At the AM05 level, HfSnS4 (space group I-4) shows a calculated minimum direct band gap of 1.487 eV.